{"formula": "an extra Ag atom in amorphous SiBCN with 8% H", "case": "charge -1, mean over cells' lowest sites", "xc": "r2SCAN", "remark": "this method missed its lab check; the glass is a bond-switching model; the guest binds to a flaw of the glass in some cells", "dNN of Ag [angstrom]": 2.02}